rVV10 predicts that ordered Mo0.5W0.5Te2 (#12) (-0.5% uniaxial strain parallel to [010]) has a d_max from Mo to its first coordination shell of 2.770 Å.
PBEsol predicts that B2 Fe1 Mo1 (#26) has a d_max from Mo to its first coordination shell of 2.329 Å.
PBE+D3(BJ) predicts that Mo1 Re1 S2 Se2 (#8) (biaxial ε∥ = -0.8%, (100) plane) has a d_max from Mo to its first coordination shell of 2.571 Å and a strain perpendicular to the (100) plane of 0.591 %.
r2SCAN gives ordered W0.5Mo0.5O3 (#35) a d_max from Mo to its first coordination shell of 1.787 Å.
PBEsol gives Cr1 Mo5 N8 W2 (#6) (-1% uniaxial strain parallel to [010]) a d_max from Mo to its first coordination shell of 2.208 Å and an average transverse strain of 0.238 %.
PBE gives Al4 Mo1 Nb1 (#22) a d_max from Mo to its first coordination shell of 2.887 Å.
r2SCAN predicts that NbMoGe2Si2 (Pm) (+0.75% biaxial strain in the (001) plane) has a d_max from Mo to its first coordination shell of 2.761 Å and a strain perpendicular to the (001) plane of -0.326 %.
PBEsol predicts that As2 Mo1 Nb1 (#25) (biaxial ε∥ = +1%, (010) plane) has a d_max from Mo to its first coordination shell of 2.563 Å and a strain perpendicular to the (010) plane of -0.799 %.
PBE gives ordered W0.5Mo0.5 (#65) (biaxial ε∥ = +1%, (001) plane) a d_max from Mo to its first coordination shell of 2.777 Å and a strain perpendicular to the (001) plane of -0.900 %.
rev-vdW-DF2 gives ordered W0.25Mo0.75Se2 (#25) a d_max from Mo to its first coordination shell of 2.543 Å.
PBE+D3(BJ) gives ordered Mo0.25W0.75S2 (#44) (biaxial ε∥ = -2%, (010) plane) a d_max from Mo to its first coordination shell of 2.392 Å and a strain perpendicular to the (010) plane of 0.680 %.
PBE predicts that Mo2 Ni2 W1 (#12) (+1% uniaxial strain parallel to [100]) has a d_max from Mo to its first coordination shell of 3.045 Å and an average transverse strain of -0.308 %.
PBE+D3(BJ) gives WMoSe4 (Pmma) a d_max from Mo to its first coordination shell of 2.532 Å.
LDA gives Ir1 Mn3 Mo3 Pt1 (#6) (biaxial ε∥ = +4.5%, (001) plane) a d_max from Mo to its first coordination shell of 3.073 Å and a strain perpendicular to the (001) plane of -3.563 %.
PBE gives WMo2Si6 (C222) a d_max from Mo to its first coordination shell of 2.692 Å.
PBEsol predicts that Mo4 Re1 (#12) (biaxial ε∥ = -1%, (001) plane) has a d_max from Mo to its first coordination shell of 2.734 Å and a strain perpendicular to the (001) plane of 0.992 %.
PBE+D3(BJ) gives Mo1 S2 Te6 W3 (#6) (biaxial ε∥ = +1%, (001) plane) a d_max from Mo to its first coordination shell of 2.826 Å and a strain perpendicular to the (001) plane of -1.304 %.
rVV10 predicts that MoO3-II (#11) (+1.6% uniaxial strain parallel to [010]) has a d_max from Mo to its first coordination shell of 1.976 Å and an average transverse strain of -0.764 %.
PBE predicts that W2MoO9 (Cmmm) (-0.8% uniaxial strain along [001]) has a d_max from Mo to its first coordination shell of 1.913 Å and an average transverse strain of 0.058 %.
PBE gives WMoGe2Si2 (Amm2) a d_max from Mo to its first coordination shell of 2.747 Å.
PBE predicts that Mo2 P4 Ta1 W1 (#8) (biaxial ε∥ = +2%, (100) plane) has a d_max from Mo to its first coordination shell of 2.573 Å and a strain perpendicular to the (100) plane of -1.039 %.
PBE+D3(BJ) gives ordered W0.25Mo0.75Te2 (#6) (biaxial ε∥ = +3%, (001) plane) a d_max from Mo to its first coordination shell of 2.977 Å and a strain perpendicular to the (001) plane of -2.648 %.
PBEsol predicts that C4 Mo3 Ti1 (#12) (biaxial ε∥ = +0.5%, (001) plane) has a d_max from Mo to its first coordination shell of 2.198 Å and a strain perpendicular to the (001) plane of -0.280 %.
PBE+D3(BJ) gives Mo1 Nb1 Se8 W2 (#25) (biaxial ε∥ = -2.25%, (010) plane) a d_max from Mo to its first coordination shell of 2.526 Å and a strain perpendicular to the (010) plane of 0.911 %.